PET-OMat-S (machine-learned potential) gives MgGeN2 (P3m1) (remark: without LO-TO splitting) a top optical phonon of 787 cm-1.
DFT (r2SCAN) predicts that RbCuFeO2 (C2/m) has a net moment of 0.0 μB/atom.
MACE-MPA-0 (machine-learned potential) predicts that CrBiMoSb3 (Pm) has a shear modulus (Hill average) of 36.17 GPa and a Young's modulus (Hill average) of 90.46 GPa.
rigid-ion Morse (force field) gives BaCaSn2O6 (P4/mmm) a shear modulus (Hill average) of 89.58 GPa, a Young's modulus (Hill average) of 225.5 GPa, an elastic constant C11 of 283.1 GPa, an elastic constant C12 of 96.58 GPa, an elastic constant C13 of 89.29 GPa and an elastic constant C33 of 286.4 GPa.